First-principles data

When Zr3STe5 [P3m1] is calculated with LDA, the N(E) within ~0.2 eV of EF is 0.335 states/eV per atom.

We ran r²SCAN on Sc4Sb2AsTe [Cmmm] and found that its N(E) within ~0.2 eV of EF is 0.335 states/eV per atom, its Voigt–Reuss–Hill shear modulus is 46.84 GPa, its E_Hill is 116.2 GPa, its VRH Poisson's ratio is 0.240, its isotropic aggregate VP is 5.049 km/s and its S-wave velocity of the polycrystalline material is 2.953 km/s.